{"formula": "MgMnRhPt", "sg": "F-43m", "case": "(110) surface, 8.6 Å film", "xc": "PBEsol", "surface energy per unit area [J/m^2]": 1.8}
{"formula": "Pt2Cu (001)", "sg": "Cmcm", "case": "d_slab = 3.9 Å", "xc": "HSE06", "calculated Eg [eV]": 0.0}
{"formula": "Ba2IrMnO6", "sg": "Fm-3m", "case": "Vac_Ir^×, 40-atom supercell, elemental reference states", "xc": "r2SCAN-L", "remark": "doubtful: it includes the strain energy of another functional's geometry", "ΔEf [eV]": 2.0}
{"formula": "PbRuTeO6 (11-20)", "sg": "P312", "case": "d_slab = 5.3 Å", "xc": "HSE06", "net magnetic moment μ [μB per atom]": 0.0}
{"formula": "WSi (101)", "sg": "P4/nmm", "case": "d_slab = 11.0 Å", "xc": "HISS", "DOS near EF (about ±0.2 eV) [states/eV per atom]": 0.188}
{"formula": "pyrite-type GeN2", "sg": "Pa-3", "xc": "HSE06", "calculated largest energy gap near the Fermi level [eV]": 3.955, "calculated energy of the lowest unoccupied state relative to the highest occupied state [eV]": 3.955}
{"formula": "TiCoAl (001)", "sg": "Cmcm", "case": "d_slab = 6.0 Å", "xc": "optB86b-vdW", "remark": "doubtful: it includes the strain energy of another functional's geometry", "surface energy per unit area [J/m^2]": 2.2}
{"formula": "ZrFeRhGa (110)", "sg": "F-43m", "case": "d_slab = 8.6 Å", "xc": "r2SCAN", "net magnetic moment μ [μB per atom]": 0.4}
{"formula": "CoV", "sg": "Pm-3m", "case": "Fe_Co, substitution level 1/16", "xc": "PET-OMat-S (machine-learned potential)", "ΔE_sub [eV]": 0.0}
{"formula": "Mg4HgSeTe4", "sg": "Imm2", "xc": "MS1", "hole conductivity effective mass (directional harmonic mean) [m_e]": 0.449}
{"formula": "Co3Pt", "sg": "I4/mmm", "case": "Vac_Pt^×, 32-site supercell", "xc": "HSE06", "remark": "doubtful: the cells may be in different spin or electronic states, so their differences needn't come from the stated change", "DOS near EF (about ±0.4 eV) [states/eV per atom]": 0.267, "DOS spin polarization near EF [%]": -29.01, "total spin magnetic moment of the cell [μ_B]": 52.08, "largest on-site spin moment [μ_B]": 2.278}
{"formula": "TlCrF6", "sg": "R-3", "xc": "r2SCAN", "largest on-site spin moment [μ_B]": 2.833}